Compound; Symmetry; Case; Method; Remark; Result
the reaction RhF6* → RhF5* + F* on Rh(111); -; -; rev-vdW-DF2; this method missed its lab check; "E_TS − E_IS, with the adsorbed reactant as initial state 0.32 eV; apparent activation energy relative to the gas-phase reactant -3.76 eV"
the aqueous cleavage of the Ge-O bond of GeH(GeH3)2-OH (a cluster model of germanium) by HF; -; 3 further explicit waters, etchant at 1 mol/L, associative path; ωB97M-V/SMD//B3LYP-D4; "this method missed its lab check; no saddle was found, so a constrained structure stands in for it"; relative electronic energy of TS2 (Ge-O scission, separated reactants as zero) -40.7 kJ/mol
reactant complex of the gas-phase reaction Mo(MeCp)(CO)(NO) + Si(OH)2(OSiH3)2 → MoH(OSi(OH)(OSiH3)2)(MeCp)(CO)(NO); -; "singlet; second reactant: a molecular model of a geminal silanol; surface modeled: silica"; r2SCAN-D4//ωB97X-D3(BJ); not checked against measurements; 298 K enthalpy referenced to the isolated reactants -168.9 kJ/mol
Zr2Ga; I4/mcm, no. 140; at the r2SCAN equilibrium geometry; r2SCAN + spin-orbit coupling + Boltzmann transport with a constant mean free path; the same calculation in r2SCAN missed its lab check; "Hall carrier concentration n_H at 295 K (from the magnitude of the mean R_H) 3.67 ×10²² cm⁻³; carrier Hall mobility normalised to a mean free path of 1 nm at 295 K 1.37 cm2/V·s"
β-Si3N4(0001), surface coverage 6.0 NH2 nm⁻² and 6.0 NH nm⁻²; -; reaction N-H* + SiH(NMe2)3 → N-Si(NMe2)3* + H2 (first ligand exchange), 1.50 nm² simulation cell; ωB97M-V//r2SCAN+rVV10; "not checked against measurements; includes a rearrangement after desorption"; desorption energy of the volatile product -0.51 eV
(0001) facet of LaF3; -; ligand transfer F* + Hacac → acac* + HF, which hands acac to a top La atom (originally bonded to 9 F), in-plane supercell area: 1.33 nm2; r2SCAN+rVV10; "this method missed its lab check on barriers; a higher saddle may lie on the way; a lower path may exist; other bonds change too"; "forward activation barrier starting from the adsorbed reactant 1.05 eV; apparent activation barrier relative to the separated reactants -0.25 eV; reverse reaction barrier with the products still adsorbed 0.18 eV"
breakdown of NH2NH already adsorbed on ruthenium (10-11) into NH2* and NH*; -; -; optB88-vdW//rev-vdW-DF2; not checked against measurements; ΔE_r (each adsorbed species calculated separately) -1.85 eV
InGaZnO4 in the amorphous phase; -; "In atom (bonded to 5 O; 3.20 Å from the defect) at an O vacancy holding two H (charge +2; as one H on metal and a hydroxyl; the missing O was bonded to 1 In, 1 Ga and 1 Zn; nearest metals Zn at 1.9 Å, Ga at 2.0 Å, In at 2.5 Å, Ga at 2.7 Å and Ga at 3.1 Å)"; LAK on r2SCAN geometries; "such values missed their lab check, which had only other elements; a learned potential made the glass; the sign means little, as η is near 1"; C_Q (e²qQ/h) of ¹¹⁵In 184 MHz
clean (110) facet of W; -; "reaction C7H5O* + H2 → benzaldehyde + H* at a full inhibitor layer of benzaldehyde (bound by benzaldehyde → C7H5O* + ½ H2; 2.0 per nm²), 1.48 nm² periodic slab model"; optB88-vdW//r2SCAN+rVV10; "r2SCAN+rVV10 missed its lab check on layers' densities and losses; a lower path may exist"; "E_TS − E_IS, with the adsorbed state as initial state (IS) 0.66 eV; ΔE_TS (vs. separated reactants) 0.66 eV; highest barrier measured from an on-path minimum 0.90 eV"
interstitial H in a non-crystalline In-Ga-Zn mixed oxide (In:Ga:Zn = 2:1:2 by moles of metal); -; structure 4, 161 atoms per cell; HISS + transition-state theory with r2SCAN prefactors; "a learned potential made the glass; the activation energy is too high, to judge by measurements; corrected for the glass's own relaxation"; "defect diffusivity at 100 °C in charge state +1, as log10(D in cm²/s) -18.5; defect diffusivity at 200 °C in charge state +1, as log10(D in cm²/s) -14.6; defect diffusivity at 300 °C in charge state +1, as log10(D in cm²/s) -12.2; defect diffusivity at 400 °C in charge state +1, as log10(D in cm²/s) -10.6"
gaseous TaCl4; -; name: tantalum tetrachloride; binary-encounter-Bethe (BEB) theory on Hartree-Fock orbitals with an ωB97M-V threshold; "not checked against measurements; Hartree-Fock's electronic state may differ from DFT's"; "total electron ionization cross section at 50 eV 14.8 Å²; total electron ionization cross section at 70 eV 15.6 Å²; total electron ionization cross section at 100 eV 15.1 Å²; total electron ionization cross section at 200 eV 11.9 Å²; total electron ionization cross section at 500 eV 6.87 Å²; total electron ionization cross section at 1000 eV 4.14 Å²"
model SiOCH: methylated a-SiO2, 2.8 Si-CH3 nm⁻², 1.4 OH nm⁻²; -; "reaction [C4H12NSi]* + Ru(dmbd)(CO)3 → [C4H12NSi]Ru(dmbd)(CO)2* + CO (Ru(dmbd)(CO)3 = tricarbonyl(2,3-dimethylbutadiene)ruthenium) at a full inhibitor layer of bis(dimethylamino)dimethylsilane (bound by SiMe2(NMe2)2 + H* → SiC4H12N* + C2H7N; 0.7 per nm²), 1.45 nm² periodic slab model"; rev-vdW-DF2//r2SCAN+rVV10; "not checked against measurements; an unconfirmed saddle; one patch of a glass that a learned potential made; the slab may have a lower form"; "ΔE_TS (vs. separated reactants) 1.18 eV; E_TS − E_IS, with the adsorbed state as initial state (IS) 1.72 eV"